Computed values

Within r²SCAN+rVV10, Hf(0001) in contact with wurtzite-type BeO(11−20) is found to have a spacing of 2.11 Å.
Hf(0001) in contact with Sr-terminated orthorhombic perovskite-type SrHfO3(010) was studied in r²SCAN+rVV10, where its spacing equals 2.52 Å.
Sb(0001) in contact with wurtzite-type ZnO(10−10) was studied in r²SCAN+rVV10, where its spacing equals 2.34 Å.
Within r²SCAN+rVV10, Nb(110) in contact with ZrO2(210) (polar orthorhombic hafnia type) is found to have a spacing of 1.40 Å.